DFT results

- La<sub>3</sub>IrSi<sub>3</sub> (C2/m, monoclinic): DFT-r2SCAN mean Bader atomic volume of lanthanum 24.1 Å3, mean Bader atomic volume of iridium 26.1 Å3, mean Bader atomic volume of silicon 22.8 Å3
- BaCuN (P4<sub>2</sub>/mmc, tetragonal): DFT-r2SCAN mean Bader atomic volume of barium 25.0 Å3, mean Bader atomic volume of copper 18.6 Å3, mean Bader atomic volume of nitrogen 14.8 Å3
- Sr<sub>3</sub>Ca<sub>2</sub>Si<sub>2</sub>N<sub>6</sub> (C2/c, monoclinic): DFT-r2SCAN mean Bader atomic volume of strontium 17.9 Å3, mean Bader atomic volume of calcium 13.2 Å3, mean Bader atomic volume of silicon 3.5 Å3, mean Bader atomic volume of nitrogen 19.2 Å3
- CdZnNi2F8 (Cmmm): r2SCAN+U mean Bader atomic volume of cadmium 13.9 Å3, mean Bader atomic volume of zinc 8.5 Å3, mean Bader atomic volume of nickel 9.1 Å3, mean Bader atomic volume of fluorine 13.2 Å3
- CoFeAlO4 (P41): r2SCAN+U mean Bader atomic volume of cobalt 8.6 Å3, mean Bader atomic volume of iron 7.3 Å3, mean Bader atomic volume of aluminum 3.7 Å3, mean Bader atomic volume of oxygen 12.7 Å3
- UMn4Al8 (I4/mmm): DFT-r2SCAN mean Bader atomic volume of uranium 22.2 Å3, mean Bader atomic volume of manganese 17.3 Å3, mean Bader atomic volume of aluminum 13.9 Å3
- Pd<sub>8</sub>Ga<sub>2</sub>Sn (C2/m, monoclinic): DFT-r2SCAN mean Bader atomic volume of palladium 16.2 Å3, mean Bader atomic volume of gallium 11.3 Å3, mean Bader atomic volume of tin 16.0 Å3
- Ba2PtGaAl2 (P4mm): DFT-r2SCAN mean Bader atomic volume of barium 33.4 Å3, mean Bader atomic volume of platinum 41.9 Å3, mean Bader atomic volume of gallium 34.9 Å3, mean Bader atomic volume of aluminum 11.2 Å3
- La<sub>2</sub>Pd<sub>3</sub>PtSi<sub>4</sub> (P-4m2, tetragonal): DFT-r2SCAN mean Bader atomic volume of lanthanum 20.5 Å3, mean Bader atomic volume of palladium 20.0 Å3, mean Bader atomic volume of platinum 22.8 Å3, mean Bader atomic volume of silicon 14.9 Å3
- Y<sub>2</sub>Zn<sub>17</sub> (P6<sub>3</sub>/mmc, hexagonal): DFT-r2SCAN mean Bader atomic volume of yttrium 16.4 Å3, mean Bader atomic volume of zinc 15.3 Å3
- TaNi<sub>6</sub>Al (P4/mmm, tetragonal): DFT-r2SCAN mean Bader atomic volume of tantalum 12.1 Å3, mean Bader atomic volume of nickel 12.4 Å3, mean Bader atomic volume of aluminum 5.4 Å3
- YAg<sub>6</sub>F<sub>12</sub> (R-3, rhombohedral): DFT-r2SCAN mean Bader atomic volume of silver 17.7 Å3, mean Bader atomic volume of yttrium 12.3 Å3, mean Bader atomic volume of fluorine 14.3 Å3
- Ti<sub>2</sub>NbMo<sub>3</sub> (Cmmm, orthorhombic): DFT-r2SCAN mean Bader atomic volume of titanium 10.5 Å3, mean Bader atomic volume of niobium 15.2 Å3, mean Bader atomic volume of molybdenum 20.0 Å3
- Ca<sub>4</sub>Tl<sub>3</sub>Sn (P4/mmm, tetragonal): DFT-r2SCAN mean Bader atomic volume of calcium 15.6 Å3, mean Bader atomic volume of thallium 41.4 Å3, mean Bader atomic volume of tin 42.7 Å3
- MnCo<sub>5</sub> (C2/m, monoclinic): DFT-r2SCAN mean Bader atomic volume of manganese 10.7 Å3, mean Bader atomic volume of cobalt 11.5 Å3
- Ba6SbP2I3 (C2/m): r2SCAN+rVV10 mean Bader atomic volume of barium 30.6 Å3, mean Bader atomic volume of antimony 57.6 Å3, mean Bader atomic volume of phosphorus 45.2 Å3, mean Bader atomic volume of iodine 56.1 Å3
- LaPd<sub>7</sub> (Fm-3m, cubic): DFT-r2SCAN mean Bader atomic volume of lanthanum 16.8 Å3, mean Bader atomic volume of palladium 16.6 Å3
- LiAgCaBr<sub>4</sub> (Imma, orthorhombic): r2SCAN+rVV10 mean Bader atomic volume of lithium 3.9 Å3, mean Bader atomic volume of silver 24.5 Å3, mean Bader atomic volume of calcium 13.6 Å3, mean Bader atomic volume of bromine 37.8 Å3
- La<sub>12</sub>Ni<sub>5</sub>In (Immm, orthorhombic): DFT-r2SCAN mean Bader atomic volume of lanthanum 29.7 Å3, mean Bader atomic volume of nickel 24.2 Å3, mean Bader atomic volume of indium 45.3 Å3
- Ca<sub>2</sub>Nb<sub>3</sub>Ge<sub>4</sub> (P2<sub>1</sub>/c, monoclinic): DFT-r2SCAN mean Bader atomic volume of calcium 13.0 Å3, mean Bader atomic volume of niobium 17.5 Å3, mean Bader atomic volume of germanium 23.6 Å3
- Ba3CaNi (Pm-3m): DFT-r2SCAN mean Bader atomic volume of barium 40.7 Å3, mean Bader atomic volume of calcium 80.1 Å3, mean Bader atomic volume of nickel 36.7 Å3
- monoclinic K$_3$NaU$_2$S$_6$ (C2/m, no. 12): r2SCAN+rVV10 mean Bader atomic volume of potassium 21.0 Å3, mean Bader atomic volume of sodium 9.5 Å3, mean Bader atomic volume of uranium 19.8 Å3, mean Bader atomic volume of sulfur 33.6 Å3
- Hf<sub>2</sub>IrGa (P2<sub>1</sub>/m, monoclinic): DFT-r2SCAN mean Bader atomic volume of hafnium 14.2 Å3, mean Bader atomic volume of iridium 26.2 Å3, mean Bader atomic volume of gallium 19.6 Å3
- BaNiSbH2 (P63/mmc): DFT-r2SCAN mean Bader atomic volume of barium 25.1 Å3, mean Bader atomic volume of nickel 14.7 Å3, mean Bader atomic volume of antimony 31.4 Å3, mean Bader atomic volume of hydrogen 7.4 Å3
- Ba8CuN2 (C2/m): r2SCAN+rVV10 mean Bader atomic volume of barium 57.9 Å3, mean Bader atomic volume of copper 44.5 Å3, mean Bader atomic volume of nitrogen 25.1 Å3
- Cs<sub>4</sub>Y<sub>3</sub>ScSe<sub>8</sub> (R-3m, rhombohedral): r2SCAN+rVV10 mean Bader atomic volume of cesium 36.2 Å3, mean Bader atomic volume of yttrium 15.3 Å3, mean Bader atomic volume of scandium 11.4 Å3, mean Bader atomic volume of selenium 37.1 Å3
- Cs<sub>2</sub>TcI<sub>2</sub>Br<sub>4</sub> (I4/mmm, tetragonal): r2SCAN+rVV10 mean Bader atomic volume of cesium 37.3 Å3, mean Bader atomic volume of technetium 14.5 Å3, mean Bader atomic volume of iodine 44.6 Å3, mean Bader atomic volume of bromine 36.4 Å3
- Zr6Bi2P (P-62m): DFT-r2SCAN mean Bader atomic volume of zirconium 18.5 Å3, mean Bader atomic volume of bismuth 32.7 Å3, mean Bader atomic volume of phosphorus 22.2 Å3
- C<sub>10</sub>H<sub>7</sub>BrClNO (P-1, triclinic): r2SCAN+rVV10 mean Bader atomic volume of carbon 9.5 Å3, mean Bader atomic volume of hydrogen 6.0 Å3, mean Bader atomic volume of oxygen 14.1 Å3, mean Bader atomic volume of nitrogen 15.6 Å3, mean Bader atomic volume of bromine 37.0 Å3, mean Bader atomic volume of chlorine 31.2 Å3
- TaNbRhCu (Pmmm, orthorhombic): DFT-r2SCAN mean Bader atomic volume of tantalum 14.7 Å3, mean Bader atomic volume of niobium 14.2 Å3, mean Bader atomic volume of rhodium 18.3 Å3, mean Bader atomic volume of copper 13.4 Å3
- LaPdAg2In4 (R-3m): DFT-r2SCAN mean Bader atomic volume of lanthanum 25.4 Å3, mean Bader atomic volume of palladium 20.2 Å3, mean Bader atomic volume of silver 22.0 Å3, mean Bader atomic volume of indium 22.6 Å3
- calcium ferrite-type CaAl<sub>2</sub>O<sub>4</sub> (Pnma, orthorhombic): DFT-r2SCAN mean Bader atomic volume of calcium 10.1 Å3, mean Bader atomic volume of aluminum 3.3 Å3, mean Bader atomic volume of oxygen 12.3 Å3